DFT results

crystal  space group  system  method  result
GeAs2S4  R-3m, No. 166  -  LDA  calculated energy band gap 0.5 eV
ZnMg3SeTe3  Pmm2, No. 25  -  r²SCAN  unit-cell edge length a 4.403 Å; lattice parameter b 8.943 Å; c 6.212 Å; ρ 4.073 g/cm³; average nearest-neighbor distance 2.641 Å; average bond length from Te to its 4 closest atoms 2.758 Å
PbB2GeO6  R-3, No. 148  keeping the CaB2GeO6 lattice  r²SCAN  calculated energy band gap 4.4 eV
Sr3VPO8  R3m, No. 160  -  SOGGA  average volume per atom 13 Å³/atom